When Al2PCl (space group P-6m2) is calculated with GGA-PBE (remark: doubtful: it includes the strain energy of another functional's geometry), the formation energy per atom is -0.22 eV/atom.